Within GFN1-xTB (tight binding), PbSi2N4 in Cc is found to have an effective mass of electrons of 0.48 mₑ.